Simulation summary

At the DFT (r2SCAN) level, Ba2SrO(O2)2 (I4/mmm) shows a calculated density of 5.41 g cm⁻³, an E_compound − E_competing phases of 48 meV/atom and a cohesive energy per atom of 4.77 eV atom⁻¹.
At the r2SCAN+rVV10 level, niobium trisulfide-HP shows a calculated density of 4.16 g cm⁻³, an E_compound − E_competing phases of -37 meV/atom, a cohesive energy per atom of 4.97 eV atom⁻¹ and a density of states at the Fermi level of 0.11 per eV per atom. As measured, NbS3 (distorted ZrSe3 type, P-1) has a density of 4.143 g/cm³.
According to r2SCAN+rVV10, SrNiCu (Imma) has a calculated density of 6.70 g cm⁻³, a cohesive energy per atom of 3.58 eV atom⁻¹ and a density of states at the Fermi level of 0.275 per eV per atom.
According to r2SCAN+rVV10, monoclinic Bi7MoO8(NO3)8 (#8) has a calculated density of 5.92 g cm⁻³ and a cohesive energy per atom of 3.95 eV atom⁻¹.
According to r2SCAN+rVV10, cubic Ba4Te3 (#220) has a calculated density of 5.60 g cm⁻³, an E_compound − E_competing phases of 83 meV/atom, a cohesive energy per atom of 4.07 eV atom⁻¹ and a density of states at the Fermi level of 0.67 per eV per atom.
According to r2SCAN+rVV10, tetragonal Mg7MoSn8Sb16 (#81) has a calculated density of 4.82 g cm⁻³, an E_compound − E_competing phases of 102 meV/atom and a cohesive energy per atom of 2.94 eV atom⁻¹.
At the DFT (r2SCAN) level, tetragonal Sr5BiP2F (#140) shows a calculated density of 4.60 g cm⁻³, an E_compound − E_competing phases of -66 meV/atom and a cohesive energy per atom of 3.91 eV atom⁻¹.
According to r2SCAN+rVV10, monoclinic strontium triarsenide (#12) has a calculated density of 5.19 g cm⁻³, an E_compound − E_competing phases of -49 meV/atom, a cohesive energy per atom of 3.53 eV atom⁻¹ and a density of states at the Fermi level of 0.06 per eV per atom.
According to DFT-PBEsol, orthorhombic Sc2Hf3 (#63) has a calculated density of 9.35 g cm⁻³, an E_compound − E_competing phases of 1 meV/atom and a density of states at the Fermi level of 1.01 per eV per atom.
At the r2SCAN+rVV10 level, rhombohedral Ba2Ag3C8 (#166) shows a calculated density of 5.17 g cm⁻³, a cohesive energy per atom of 5.95 eV atom⁻¹ and a density of states at the Fermi level of 0.216 per eV per atom.
According to r2SCAN+rVV10, monoclinic InSbO2F4 (#14) has a calculated density of 5.63 g cm⁻³, an E_compound − E_competing phases of 40 meV/atom and a cohesive energy per atom of 4.11 eV atom⁻¹.
According to DFT (r2SCAN), Ti3VC3N (Pm-3m) has a calculated density of 5.28 g cm⁻³, an E_compound − E_competing phases of 25 meV/atom, a cohesive energy per atom of 6.92 eV atom⁻¹ and a density of states at the Fermi level of 0.35 per eV per atom.
At the DFT (r2SCAN) level, Sc3Zr3Ni2 (Amm2) shows a calculated density of 5.38 g cm⁻³, an E_compound − E_competing phases of 58 meV/atom, a cohesive energy per atom of 5.02 eV atom⁻¹ and a density of states at the Fermi level of 0.64 per eV per atom.
According to DFT (r2SCAN), orthorhombic cobalt arsenide (#62) has a calculated density of 8.42 g cm⁻³, an E_compound − E_competing phases of 17 meV/atom, a cohesive energy per atom of 3.99 eV atom⁻¹ and a density of states at the Fermi level of 0.35 per eV per atom. In experiments on CoAs (Pnma), the density is 8.22 g/cm³ (orthorhombic, 298 K).
According to DFT-PBEsol, hexagonal tantalum hemicarbide (#186) has a calculated density of 15.17 g cm⁻³, an E_compound − E_competing phases of 38 meV/atom and a density of states at the Fermi level of 0.30 per eV per atom. In the lab, Ta2C (P-3m1) shows a density of 15 g/cm³.
According to DFT (r2SCAN), tetragonal TiSiS (#139) has a calculated density of 3.98 g cm⁻³, an E_compound − E_competing phases of 141 meV/atom, a cohesive energy per atom of 5.06 eV atom⁻¹ and a density of states at the Fermi level of 0.66 per eV per atom.
According to DFT (r2SCAN), trigonal Ni3Ir2Zn4GeSb (#156) has a calculated density of 10.68 g cm⁻³, an E_compound − E_competing phases of 102 meV/atom, a cohesive energy per atom of 3.88 eV atom⁻¹ and a density of states at the Fermi level of 0.38 per eV per atom.
At the r2SCAN+U level, LiSr8Cu3(AsO4)7(SO4) (P1) shows a calculated density of 4.11 g cm⁻³ and an E_compound − E_competing phases of 21 meV/atom.
According to DFT (r2SCAN), tetragonal SrBe2N2 (#127) has a calculated density of 3.70 g cm⁻³, an E_compound − E_competing phases of 23 meV/atom and a cohesive energy per atom of 4.99 eV atom⁻¹.
At the DFT (r2SCAN) level, Pb3Hf2O10 (Pbcn) shows a calculated density of 9.63 g cm⁻³, an E_compound − E_competing phases of 19 meV/atom and a cohesive energy per atom of 5.39 eV atom⁻¹.
At the r2SCAN+U+rVV10 level, orthorhombic CaCuMg14O16 (#47) shows a calculated density of 3.80 g cm⁻³ and an E_compound − E_competing phases of 44 meV/atom.
At the r2SCAN+rVV10 level, hexagonal LiVSi2N4 (#194) shows a calculated density of 3.91 g cm⁻³, an E_compound − E_competing phases of 263 meV/atom and a cohesive energy per atom of 5.55 eV atom⁻¹.
According to r2SCAN+rVV10, trigonal CaMgAl2Te2S3 (#156) has a calculated density of 3.41 g cm⁻³, an E_compound − E_competing phases of 41 meV/atom and a cohesive energy per atom of 4.21 eV atom⁻¹.
At the r2SCAN+U level, rhombohedral AcGaO3 (#167) shows a calculated density of 9.30 g cm⁻³ and an E_compound − E_competing phases of -46 meV/atom.